First-principles data

With DFT-r2SCAN, we obtain for the (100) face of KLiYF₅ (KLYF) (space group P2₁/c) (outermost layer KF, subsurface F) an ESS − EV (filled surface states) of 0.23 eV and a scalar surface stress ½ Tr f (positive if tensile) of 0.1 N/m.
With r2SCAN+U, we obtain for the (101̄0) NbCrBa₂O₆ surface (space group P6₃/mmc) (outermost layer 2 O, subsurface a half-occupied layer of Ba₂Cr₄O₂ and 4 O) an ESS − EV (filled surface states) of 0.66 eV and a scalar surface stress ½ Tr f (positive if tensile) of 0.2 N/m.
Calculations on the (201) tetragonal silver tantalate surface (outermost layer a half-occupied layer of AgO, subsurface O) with DFT-r2SCAN yield an ESS − EV (filled surface states) of 0.15 eV and a scalar surface stress ½ Tr f (positive if tensile) of -0.5 N/m.
Calculations on the (10-11) surface of 2H-CuAlO2 (space group P63/mmc) (ending in half a plane of Al over O) with DFT-r2SCAN yield an ESS − EV (filled surface states) of 0.20 eV, an E_CBM − ESS (lowest unoccupied surface state) of 1.19 eV and a scalar surface stress ½ Tr f (positive if tensile) of -0.1 N/m.
With DFT-r2SCAN, we obtain for the (100) NiLaSb surface (space group F4̄3m) (outermost layer a half-occupied layer of Ni, subsurface LaSb) an ESS − EV (filled surface states) of 0.25 eV, an E_CBM − ESS (lowest unoccupied surface state) of 0.14 eV and a scalar surface stress ½ Tr f (positive if tensile) of -0.3 N/m.
Calculations on the (110) face of FeF₃ (iron(III) fluoride) (space group Pm3̄m) (outermost layer a half-occupied layer of FeF, subsurface 2 F) with r2SCAN+U yield an ESS − EV (filled surface states) of 0.53 eV, an E_CBM − ESS (lowest unoccupied surface state) of 0.16 eV and a scalar surface stress ½ Tr f (positive if tensile) of 1.5 N/m.
With r2SCAN+rVV10, we obtain for the (100) BiMgBaF surface (space group P4/nmm) (outermost layer BiMgBaF, subsurface BiMgBaF) an ESS − EV (filled surface states) of 0.22 eV and a scalar surface stress ½ Tr f (positive if tensile) of -0.2 N/m.
With DFT-r2SCAN, we obtain for the (101̄7) calcite-type scandium borate surface (space group R3̄c) (outermost layer a half-occupied layer of ScO₂, subsurface BO) an ESS − EV (filled surface states) of 0.79 eV, an E_CBM − ESS (lowest unoccupied surface state) of 0.72 eV and a scalar surface stress ½ Tr f (positive if tensile) of -0.9 N/m.
Calculations on the (001) face of BaTi₄O₉ (barium tetratitanate) (space group Pmmn) (outermost layer 2 O, subsurface O) with DFT-r2SCAN yield an ESS − EV (filled surface states) of 0.12 eV and a scalar surface stress ½ Tr f (positive if tensile) of 2.4 N/m.
With r2SCAN+U+rVV10, we obtain for the (101̄1) W₂Cs₃Cl₉ surface (space group P6₃/mmc) (outermost layer Cl, subsurface Cs) an ESS − EV (filled surface states) of 0.37 eV, an E_CBM − ESS (lowest unoccupied surface state) of 0.25 eV and a scalar surface stress ½ Tr f (positive if tensile) of 0.0 N/m.
Calculations on the (010) Mg₂BaSe₃ surface (space group Immm) (outermost layer Mg2BaSe3, subsurface Mg2BaSe3) with r2SCAN+rVV10 yield an ESS − EV (filled surface states) of 0.19 eV and a scalar surface stress ½ Tr f (positive if tensile) of 1.0 N/m.
Calculations on the (001) t-hafnium oxide surface (outermost layer O, subsurface Hf) with DFT-r2SCAN yield an ESS − EV (filled surface states) of 0.68 eV and a scalar surface stress ½ Tr f (positive if tensile) of 0.3 N/m.
With DFT-r2SCAN, we obtain for the (100) double perovskite MgBa₂TeO₆ surface (outermost layer a half-occupied layer of Ba, subsurface O) an ESS − EV (filled surface states) of 0.33 eV and a scalar surface stress ½ Tr f (positive if tensile) of 2.5 N/m.
With DFT-r2SCAN, we obtain for the (110) tetragonal barium tungstate surface (outermost layer O, subsurface O) an ESS − EV (filled surface states) of 0.59 eV and a scalar surface stress ½ Tr f (positive if tensile) of 0.7 N/m.
With DFT-r2SCAN, we obtain for the (110) SnCaO₂S surface (space group P4mm) (outermost layer a half-occupied layer of O, subsurface CaSnS) an ESS − EV (filled surface states) of 0.48 eV and a scalar surface stress ½ Tr f (positive if tensile) of -0.3 N/m.
Calculations on the (100) face of anhydrite (calcium sulfate) (outermost layer O, subsurface CaSO₂) with DFT-r2SCAN yield an ESS − EV (filled surface states) of 0.21 eV, an E_CBM − ESS (lowest unoccupied surface state) of 0.21 eV and a scalar surface stress ½ Tr f (positive if tensile) of 0.7 N/m.
Calculations on the (011̄8) calcite-type nickel carbonate surface (outermost layer O, subsurface NiCO) with r2SCAN+U yield an ESS − EV (filled surface states) of 0.85 eV, an E_CBM − ESS (lowest unoccupied surface state) of 0.67 eV and a scalar surface stress ½ Tr f (positive if tensile) of 0.8 N/m.
With DFT-r2SCAN, we obtain for the (011̄1) ThNaKF₆ surface (space group P3̄) (outermost layer F, subsurface KF₂) an ESS − EV (filled surface states) of 0.40 eV and a scalar surface stress ½ Tr f (positive if tensile) of 0.1 N/m.
With r2SCAN+U, we obtain for the (011̄2) CoYSr₃O₆ surface (space group R3̄c) (outermost layer a half-occupied layer of Co, subsurface O) an ESS − EV (filled surface states) of 0.17 eV, an E_CBM − ESS (lowest unoccupied surface state) of 1.65 eV and a scalar surface stress ½ Tr f (positive if tensile) of -1.1 N/m.
With r2SCAN+U, we obtain for the (110) melilite-type CoCa₂Si₂O₇ surface (outermost layer a half-occupied layer of Co, subsurface 2 O) an ESS − EV (filled surface states) of 0.17 eV, an E_CBM − ESS (lowest unoccupied surface state) of 0.61 eV and a scalar surface stress ½ Tr f (positive if tensile) of 1.0 N/m.
Calculations on the (010) surface of MgVO3 (space group Cmcm) (ending in O over MgV) with r2SCAN+U yield an ESS − EV (filled surface states) of 0.40 eV and a scalar surface stress ½ Tr f (positive if tensile) of -1.1 N/m.
Calculations on the (100) C₁₃H₁₄Cl₂N₂Zn surface (space group P2₁/m) (outermost layer Cl (out of C₂Cl), subsurface Cl, ZnH₂, 2 H, C₂H₂, N₂H₂, 2 C (out of C₂Cl) and 2 H) with r2SCAN+rVV10 yield an ESS − EV (filled surface states) of 0.91 eV and a scalar surface stress ½ Tr f (positive if tensile) of 0.0 N/m.
Calculations on the (110) Au₃La₃Sb₄ surface (space group I4̄3d) (outermost layer a half-occupied layer of Sb, subsurface LaAu) with r2SCAN+rVV10 yield an ESS − EV (filled surface states) of 0.19 eV, an E_CBM − ESS (lowest unoccupied surface state) of 0.22 eV and a scalar surface stress ½ Tr f (positive if tensile) of 1.7 N/m.
With DFT-r2SCAN, we obtain for the (102) NbAlSr₄O₈ surface (space group P2₁/c) (outermost layer O, subsurface Nb) an ESS − EV (filled surface states) of 0.31 eV and a scalar surface stress ½ Tr f (positive if tensile) of 0.9 N/m.